DFT results

Ti2CaCN2 (No. 164), (01-12)-oriented surface by DFT-r2SCAN → surface energy 1.1 J/m²
Sr2TiVN4 (P4/nmm), (001) surface by DFT-r2SCAN → surface energy 0.7 J/m²